Simulation summary

We ran r²SCAN on In3P2As (P3m1, no. 156) and found that its average volume per atom is 26.6 Å3/atom.
When InAl5P6 (P3m1, no. 156) is calculated with PBEsol, the static relative permittivity is 11.0.